DFT results

r2SCAN+rVV10 run on BeAl2O4 in Fd-3m finished: formation enthalpy = -3.23 eV/atom [lab value: BeAl2O4 (chrysoberyl, Pnma): formation enthalpy -2298.5 kJ/mol (298 K)]